DFT results

Q: What does rev-vdW-DF2+SOC give for the (110) surface of MnFeAl2 [Fm-3m] (4.1 Å film)?
A: The density of states within about 0.2 eV of the Fermi level is 0.648 states/eV per atom, the largest spin moment on one atom is 2.744 μB and the largest orbital moment on one atom, in size is 0.053 μB.

Q: What does HSE06 give for a rhombohedral Sn2Cu2Mg2Sr(10-11) slab [R-3m] (t_film = 11.5 Å) (remark: doubtful: it includes the strain energy of another functional's geometry)?
A: The surface energy is 1.18 J/m².

Task: estimate the HSEsol result for a (101) surface slab of Sn2Rh (about 11 Å thick, with lead in place of the outermost tin).
Answer: density of states within about 0.2 eV of the Fermi level 0.441 states/eV per atom

Q: What does GAM give for a rhombohedral CuNi2Ru(11-20) slab [R3m] (t_film = 5.1 Å) (remark: doubtful)?
A: The magnetic moment is 0.69 μB per atom.

Task: estimate the PBEsol result for a neutral Ni vacancy (5-fold site) in SrNi2Sb2 [P4/nmm] (30-atom cell).
Answer: density of states within about 0.4 eV of the Fermi level 0.573 states/eV per atom

Task: estimate the PBEsol result for a (110) film of Ca5Zn4Ge (about 10 Å thick (on the ordered crystal's own axes), with Li for the outermost Ca).
Answer: density of states within about 0.2 eV of the Fermi level 0.489 states/eV per atom

Task: estimate the HSE06 result for neutral antisite C on the Si sublattice (CSi) (site 1 of 6) in monoclinic NbSi3C4 [Pm] (32-atom host supercell, chemical potentials taken from the elemental phases) (remark: doubtful: it includes the strain energy of another functional's geometry).
Answer: formation energy 5.06 eV

Q: What does r²SCAN+D3(BJ) give for a neutral Hf vacancy defect (VHf) (site 1 of 2) in trigonal Ta2Hf2SSe7 [P3m1] (36-atom supercell)?
A: The mean outward shift of the defect site's first shell of neighbours is 0.365 Å and the largest shift of a host atom is 0.871 Å.

Task: estimate the TPSS result for a neutral Rh vacancy defect (VRh) (4-fold site) in hexagonal Rh6LaSi3Sb [P-6m2] (33-atom supercell).
Answer: density of states within about 0.4 eV of the Fermi level 0.426 states/eV per atom

Q: What does BEEF-vdW give for a (11-20) surface slab of ZnAg2La (approximately 11 Å thick, indexed in the ordered unit cell, with Au on the outermost Ag sites)?
A: The density of states within about 0.2 eV of the Fermi level is 0.772 states/eV per atom.

Task: estimate the r²SCAN+D3(BJ)-ATM result for monoclinic ReMo3WS10 [Cm].
Answer: volume 18.2 Å³ per atom

Task: estimate the MACE-MPA-0 (machine-learned potential) result for the (101) surface of GdAg2 [I4/mmm] (13.7 Å film).
Answer: surface energy 1.00 J/m²

Task: estimate the PBEsol result for an orthorhombic TaGaO4(0 1 0) slab [Pna21] (t_film = 4.6 Å).
Answer: ionization energy 8.17 eV

Q: What does r²SCAN+D3(BJ)-ATM give for a tetragonal ZnCu2Sr2O2S2(1 0 0) slab [I4/mmm] (t_film = 7.9 Å)?
A: The surface energy is 1.02 J/m².

Task: estimate the SevenNet-0+D3(BJ) (machine-learned potential) result for Pd substituting for Ag in CaAg2O4 [I41/a] (1 in 8).
Answer: substitution energy -0.71 eV

Task: estimate the PBEsol result for a Ni-for-Co substitution (NiCo) in tetragonal CoFe5Mn2 [I4/mmm] (1 in every 4 substituted).
Answer: density of states within about 0.4 eV of the Fermi level 1.259 states/eV per atom, spin polarisation near the Fermi level 29.82 %, net spin moment of the cell 58.7 μB and largest spin moment on one atom 2.111 μB

Q: What does PBEsol+DMFT give for YMn2Pd9 [P4/mmm] (remark: not the ground state)?
A: The largest lasting moment of a d shell in the paramagnet is 4.120 μB and the largest instantaneous moment of a d shell is 4.198 μB.

Task: estimate the r²SCAN result for Co3SiGe2 [P-3m1].
Answer: density of states within about 0.4 eV of the Fermi level 0.323 states/eV per atom, spin polarisation near the Fermi level -8.09 %, shear modulus (Hill average) 57.31 GPa, Young's modulus (Hill average) 156.5 GPa, largest spin moment on one atom 0.969 μB and energy of mixing from CoSi and CoGe in the Pm-3m structure 28.49 meV/atom

Task: estimate the TM result for a neutral Ta vacancy (6-fold site) in Ta4B3Sn [P63/mmc] (48-atom cell, from the pure elements) (remark: doubtful: it includes the strain energy of another functional's geometry).
Answer: formation energy 7.91 eV

Q: What does GW (G₀W₀@HSE06) give for Li4Sr4AsP3 [Pm]?
A: The computed band gap is 2.24 eV.

Task: estimate the r²SCAN result for a Co-for-Mn substitution (CoMn) in L12 Pt3Mn [Pm-3m] (doped with 11.1% cobalt).
Answer: density of states within about 0.4 eV of the Fermi level 0.682 states/eV per atom, spin polarisation near the Fermi level 7.06 %, net spin moment of the cell 40.48 μB and largest spin moment on one atom 4.060 μB

Q: What does SG4 give for a neutral vanadium vacancy defect (Va_V) in rhombohedral VTi2Zr2N5 [R-3m] (40-atom host supercell, chemical potentials taken from the elemental phases) (remark: doubtful: it includes the strain energy of another functional's geometry)?
A: The formation energy is 2.35 eV.

Q: What does r²SCAN give for a (10-10) surface slab of FeB2 (about 10 Å thick, with ruthenium in place of the outermost iron)?
A: The computed band gap is 0.00 eV.

Q: What does HSEsol give for an orthorhombic Zn5Ir6Ge(0 1 0) slab [Cmmm] (t_film = 12.7 Å)?
A: The work function is 5.00 eV.

Task: estimate the PBEsol result for orthorhombic RhCo5Mo2 [Amm2].
Answer: mean distance from Rh to its 12 nearest neighbours 2.552 Å

Task: estimate the PET-OMat-S (machine-learned potential) result for NbNiAl2 [I-4m2].
Answer: elastic constant C44 37.10 GPa and Poisson's ratio (Hill average) 0.346

Task: estimate the LDA result for a neutral S self-interstitial (S_i) in trigonal Mo3ZrS5Te3 [P3m1] (36-atom host supercell, chemical potentials taken from the elemental phases) (remark: doubtful: it includes the strain energy of another functional's geometry).
Answer: formation energy -0.82 eV

Task: estimate the MS-PBEl result for neutral antisite Se on the Mo sublattice (SeMo) (site 3 of 4) in a sheet of Mo4TiS8Se2 (30-atom host supercell, chemical potentials taken from the elemental phases) (remark: doubtful: it includes the strain energy of another functional's geometry).
Answer: formation energy 5.92 eV

Task: estimate the r²SCAN result for a Cr-for-vanadium substitution (Cr_V) in AlV2C MAX phase (1 in every 16 substituted).
Answer: density of states within about 0.4 eV of the Fermi level 0.551 states/eV per atom

Q: What does PBEsol give for the (110) surface of Ba3ZnN2O [P4/mmm] (8.6 Å film)?
A: The ionization energy is 2.41 eV.

Task: estimate the r²SCAN result for tetragonal Ga3Pt4La2Si [P-4m2].
Answer: density of states within about 0.4 eV of the Fermi level 0.523 states/eV per atom

Q: What does r²SCAN give for a Cu-for-Pt substitution (CuPt) (site 3 of 3) in tetragonal Pt5Rh [P4/mmm] (1 in every 45 substituted)?
A: The lattice constant a is 2.757 Å, the lattice constant c is 11.81 Å, the mean distance from the doped site to its 12 nearest neighbours is 2.720 Å and the change in volume per atom is -0.406 %.